DFT results

Pt2Al3 (P-3m1), (01-11) surface by RPBE -> RPBE ΔE$_{ads}$(*H) 0.13 eV
Ho$_{2}$MgTe$_{4}$ (Fd-3m) by r2SCAN+rVV10 -> ρ 5.99 g/cm3, energy relative to competing phases 12 meV atom⁻¹
CrB-type TaB by r2SCAN -> degree of elongation of the equilibrium particle shape 1.07, flatness of the equilibrium crystal shape 1.03, percentage of total facet area from the dominant form in the equilibrium morphology 41 %, Wulff-shape surface energy Σγ_hkl A$_{hkl}$/ΣA_hkl 3.48 J m⁻², 5 nm particle formation energy -0.576 eV atom⁻¹, sphericity of the equilibrium crystal shape 0.95
LaMo$_{2}$SbO$_{9}$ (C2/c) by HSE06 -> calculated band gap 4.32 eV
PtSi$_{64}$ (R-3m), interstitial H by r2SCAN, against HSE06's band edges -> donor ionisation energy (E$_{C}$ − E$_{D}$) 0.19 eV, distance of the deepest charge transition level from the closer band edge 0.19 eV, E$_{A}$ − E$_{V}$ 0.65 eV, ΔE$_{form}$(H_i, q = +1) at the VBM 0.95 eV
Cd$_{3}$Te$_{2}$Se (Imm2) by r2SCAN+rVV10 -> ρ 5.73 g/cm3, cohesive energy (E$_{coh}$) 2.53 eV atom⁻¹
AgP$_{15}$ (P-1), scheme: MBD-FI, parts: layers by HSE06+MBD-FI (on r2SCAN+rVV10's structures) -> exfoliation energy E$_{exf}$ from HSE06 with the MBD-FI dispersion correction 19.9 meV Å⁻²
Cr3C (Pnma) by PBEsol -> formation energy from the elements -0.15 eV atom⁻¹
Hf$_{6}$Fe$_{16}$Si$_{7}$ (Fm-3m) by r2SCAN -> max. atomic moment 2.40 Bohr magnetons, magnetization 0.00 T, absolute value of the spin polarization at E$_{F}$ 0.00 %, lowest energy among non-FM spin configurations, referenced to FM -18 meV per magnetic atom
MgCu$_{2}$Ga$_{3}$ (Immm) by r2SCAN -> shear modulus of elasticity 36 GPa, E-modulus 96 GPa
(110)-oriented ScHf$_{4}$TaGe$_{4}$ surface (P4/m) by PBEsol -> E$_{surf}$ 1.91 J m⁻²
MgHg2Se2S (Cmc21) by HSE06 -> calculated direct gap E$_{g}$^dir 1.25 eV, calculated band gap with SOC 1.17 eV, ρ 6.29 g/cm3, energy relative to competing phases 56 meV atom⁻¹
NiAs-type NbS (P63/mmc), (10-12) surface by r2SCAN+rVV10 -> E$_{surf}$ 1.11 J m⁻²
Sc$_{2}$Co$_{3}$Ir (P6$_{3}$/mmc) by r2SCAN -> shear modulus of elasticity 57 GPa, E-modulus 153 GPa
SnSiO3 (R-3) by HSE06 -> calculated band gap 2.34 eV
(121)-oriented Ca$_{16}$Ge$_{15}$SiO$_{48}$ surface (P-1) by r2SCAN -> E$_{surf}$ 1.34 J m⁻²
CoNi$_{2}$Bi$_{2}$S$_{2}$ (C2/m) by r2SCAN -> surface energy for the energetically favored orientation and termination 0.22 J m⁻², Φ (lowest-energy face, lowest-energy termination) 4.40 eV
Ni$_{2}$Pd (I4/mmm) by r2SCAN -> ρ 10.22 g/cm3, energy relative to competing phases 47 meV atom⁻¹, cohesive energy (E$_{coh}$) 4.43 eV atom⁻¹, Fermi-level density of states 1.00 per eV per atom
ScCu$_{5}$Ga$_{7}$ (Imm2) by r2SCAN -> incompressibility 112 GPa
(010)-oriented Hf$_{2}$Zr$_{3}$N$_{4}$ surface (C2/m) by RPBE (remark: on (010), next to Hf and Zr) -> DFT-RPBE CO dissociation barrier relative to the adsorbed molecule 0.30 eV, dissociative chemisorption energy of CO with fragments on neighbouring sites at the RPBE level -3.16 eV
Fe11Si5 (Pm-3m) by r2SCAN (remark: the magnetic order is undecided) -> magnetic moment 0.99 μB/atom
BiScTe$_{3}$ (P2/m) by HSE06 -> calculated band gap 0.84 eV
Pr3ScCo8As8 (P4/mmm) by r2SCAN (remark: 4f moments left out; the magnetic order is undecided) -> magnetic moment 0.00 μB/atom
(017)-oriented Ta$_{2}$VB$_{4}$ surface (Immm) by PBEsol -> E$_{surf}$ 3.40 J m⁻²